freestanding ZrO2 membrane with (011) faces and 8 cation layers, derived from the polar oIII polymorph (Pca2_1), polar axis: c, adsorbed HCl: 3 per face, cell area: 38 Å²
functional: r2SCAN+rVV10
remark: not checked against measurements; it may have no barrier to the lower form; only metastable
average cation–H2O bond length for 1-fold coordinated H2O on the negative polar surface: 2.25 Å
average Bader charge of H2O coordinated to 1 cation on the negatively polarized surface: 0.03 e